DFT results

formula & symmetry & system & method & remark & result \\
\hline
hexagonal GaTe & P63/mmc & substitutional Lu impurity at the Te site, doped with 25% lutetium & LDA & - & computed gap between filled and empty levels 0.000 eV \\
Ba2WO5 & Pnma & P substituting for O (site 3 of 4), 1 in 20 & B1WC & - & computed gap between filled and empty levels 0.000 eV \\
RbScCr2O8 & C2/m & neutral interstitial H atom, 48-atom host supercell & HSE06+SOC & - & computed gap between filled and empty levels 2.388 eV; net spin moment of the cell 1 μB; largest spin moment on one atom 0.946 μB; largest orbital moment on one atom, in size 0.017 μB \\
InGa7Sb8 & Cm & - & vdW-DF & - & computed gap between filled and empty levels 0.000 eV \\
Sn3PtS4Se4 & P1 & neutral missing S atom (site 2 of 4), 24-atom host supercell & LDA & - & computed gap between filled and empty levels 0.109 eV \\
HfZrTiPd4As4 & P1 & - & HSE06 & - & computed gap between filled and empty levels 0.000 eV \\
In4GaAs4Sb & Imm2 & - & SCAN+rVV10 & - & computed gap between filled and empty levels 0.000 eV \\
Li3IrO4 & P-1 & neutral missing O atom (next to 2 Ir and 4 Li), 32-atom host supercell & HSE06 & - & computed gap between filled and empty levels 1.294 eV; net spin moment of the cell 0.000 μB; largest spin moment on one atom 1.378 μB \\
Rb3NiO2 & P42/mnm & substitutional Co impurity at the Ni site, substituted fraction x = 1/4 & BEEF-vdW & - & computed gap between filled and empty levels 0.000 eV \\
Sc3In3Ga2N8 & C2/m & neutral missing In atom (site 2 of 2), 48-atom host supercell & PBE0 & - & computed gap between filled and empty levels 0.000 eV; net spin moment of the cell 3 μB; largest spin moment on one atom 0.507 μB \\
scheelite-type CaMoO4 & I41/a & Cu substituting for Ca, 1 in 4 & CAM-B3LYP & - & computed gap between filled and empty levels 6.484 eV; net spin moment of the cell 1 μB; largest spin moment on one atom 0.789 μB \\
PbTiO3 & P21/m & neutral missing O atom (2-fold site), 30-atom host supercell & TPSSh & - & computed gap between filled and empty levels 1.878 eV \\
Sr3Mg2Cu2As4 & P-3m1 & substitutional Sc impurity at the Mg site, substituted fraction x = 1/8 & vdW-DF3-opt2 & - & computed gap between filled and empty levels 0.000 eV \\
Pb7Se5Te2 & C2/m & neutral Pb vacancy (site 4 of 4), 42-atom cell & HSE06 & - & computed gap between filled and empty levels 0.000 eV \\
In4Ga2As5Sb & P2 & neutral missing As atom (site 2 of 3), 24-atom host supercell & HSE06 & - & computed gap between filled and empty levels 0.000 eV \\
CuSiO3 & Pmma & - & HSE06+D3(BJ) & not the ground state & computed gap between filled and empty levels 3.809 eV; largest spin moment on one atom 0.751 μB \\
rock-salt BaO & - & substitutional Ge impurity at the O site, substituted fraction x = 1/27 & PBEsol & - & computed gap between filled and empty levels 0.000 eV \\
MgPb4S5 & C2/m & Sb substituting for Pb (site 1 of 2), 1 in 12 & r2SCAN+rVV10 & - & computed gap between filled and empty levels 0.000 eV \\
clausthalite (PbSe) & - & - & PBEsol & - & computed gap between filled and empty levels 0.175 eV \\
In2PBi & I-42d & - & sX-LDA & doubtful: the k-points may have missed a band edge, or a crossing of bands & computed gap between filled and empty levels 0.060 eV \\
RbPbSbCl6 & P312 & neutral interstitial H atom, 27-atom host supercell & HSE06 & - & computed gap between filled and empty levels 1.923 eV; net spin moment of the cell 1 μB; largest spin moment on one atom 0.513 μB \\
InGa5AsSb5 & P3m1 & Se substituting for Sb (site 1 of 5), 1 in 20 & HSE06 & - & computed gap between filled and empty levels 0.000 eV \\
MgMoF6 & P-31c & substitutional vanadium impurity at the Mo site, substituted fraction x = 1/6 & HSE06 & - & computed gap between filled and empty levels 1.738 eV; net spin moment of the cell 11 μB; largest spin moment on one atom 1.295 μB \\
CuTiO3 & P-1 & substitutional F impurity at the O site (site 3 of 3), substituted fraction x = 1/18 & HSE06 & - & computed gap between filled and empty levels 0.262 eV; net spin moment of the cell 1 μB; largest spin moment on one atom 0.743 μB \\
Rb2LiVO4 & Cmc21 & neutral O vacancy (site 3 of 3), 32-atom cell & DD-RSH-CAM & - & computed gap between filled and empty levels 5.047 eV \\
BaCaAu2As2 & P-3m1 & neutral missing Au atom, 24-atom host supercell & PBEsol & - & computed gap between filled and empty levels 0.000 eV \\
β-GaSe & P63/mmc & Ag substituting for Se, 1 in 16 & HSE06+D3(BJ) & - & computed gap between filled and empty levels 0.000 eV \\
BaCu6SeTe6 & P2 & substitutional Bi impurity at the Te site (site 2 of 4), doped with 16.7% bismuth & HSE06 & - & computed gap between filled and empty levels 0.000 eV \\
GdCu4In & F-43m & neutral Gd vacancy, 24-atom cell & HSE06 & - & computed gap between filled and empty levels 0.000 eV \\
In3GaAs3Sb & P1 & - & HSE06 & - & computed gap between filled and empty levels 0.000 eV \\
In5GaAs4Sb2 & Pmm2 & neutral In vacancy (site 4 of 5), 24-atom cell & PBEsol & - & computed gap between filled and empty levels 0.000 eV \\
AgIn3P2Te2 & P-4m2 & substitutional Ge impurity at the P site, doped with 25% germanium & WC & - & computed gap between filled and empty levels 0.000 eV \\